We ran PBEsol on hexagonal SrAgSi (P63/mmc) and found that its lowest ω_opt(Γ) (< 0 if imaginary) is 68.30 cm^-1.
We ran r2SCAN on Sr2CP2ClBr (Cm) and found that its lowest ω_opt(Γ) (< 0 if imaginary) is 46.37 cm^-1.